Simulation summary

We ran HSE06 on r2SCAN geometries on an O atom (bonded to 1 In, 1 Ga and 1 Zn; 1.92 Å from the defect) at interstitial H (charge +1; as a hydroxyl; nearest metals Ga at 2.3 Å, Zn at 2.6 Å, Zn at 2.8 Å, Ga at 3.3 Å and In at 3.5 Å) in low-density a-InGaZnO4 (ρ = 5.24 g/cm³) (remark: such values missed their lab check; a learned potential made the glass) and found that its ¹⁷O quadrupole coupling C_Q (eQV_zz/h) is 2.94 MHz.